Computed values

| formula | symmetry | system | functional | remark | number of unpaired electrons in the +2 charge state | number of unpaired electrons in the 0 charge state | number of unpaired electrons in the -1 charge state | number of unpaired electrons in the -2 charge state |
|---|---|---|---|---|---|---|---|---|
| ordered CuGaTe$_{0.5}$S$_{1.5}$ | #5 | vacancy on the Te sublattice | r²SCAN with HSE06 band edges | further charges may be stable | 0.00 | 0.00 | 1 | 0.00 |